r2SCAN run on PbSe (Fm-3m), cleavage on the (111) plane (remark: this method missed its lab check; may depend on the slab's thickness; leaves out plastic flow and lattice trapping) finished: Griffith mode-I fracture toughness (lowest over the crack front's directions) = 0.235 MPa m^0.5, Griffith mode-I fracture toughness (highest over the crack front's directions) = 0.237 MPa m^0.5
r2SCAN run on CuBe (Pm-3m), brittle cleavage parallel to the (100) crystallographic plane (remark: this method missed its lab check; leaves out plastic flow and lattice trapping) finished: Griffith mode-I fracture toughness (lowest over the crack front's directions) = 0.91 MPa m^0.5, Griffith mode-I fracture toughness (highest over the crack front's directions) = 0.97 MPa m^0.5
r2SCAN run on cobalt monosilicide (P2_13), brittle cleavage parallel to the (100) crystallographic plane, B20-structured (remark: this method missed its lab check; r2SCAN probably overstates the clean faces' magnetism; leaves out plastic flow and lattice trapping) finished: Griffith mode-I fracture toughness (lowest over the crack front's directions) = 1.21 MPa m^0.5, Griffith mode-I fracture toughness (highest over the crack front's directions) = 1.22 MPa m^0.5
r2SCAN run on zinc monoxide (P6_3mc), brittle cleavage parallel to the (0001) crystallographic plane, wurtzite (remark: this method missed its lab check; may depend on the slab's thickness; leaves out plastic flow and lattice trapping) finished: Griffith mode-I fracture toughness = 0.66 MPa m^0.5
r2SCAN run on BAs (F-43m), cleavage on the (110) plane (remark: this method missed its lab check; leaves out plastic flow and lattice trapping) finished: Griffith mode-I fracture toughness (lowest over the crack front's directions) = 0.97 MPa m^0.5, Griffith mode-I fracture toughness (highest over the crack front's directions) = 1.02 MPa m^0.5
r2SCAN run on iridium(IV) oxide (P4_2/mnm), brittle cleavage parallel to the (100) crystallographic plane, rutile prototype, Strukturbericht C4 (remark: this method missed its lab check; r2SCAN probably overstates the clean faces' magnetism; leaves out plastic flow and lattice trapping) finished: Griffith mode-I fracture toughness (lowest over the crack front's directions) = 1.05 MPa m^0.5, Griffith mode-I fracture toughness (highest over the crack front's directions) = 1.20 MPa m^0.5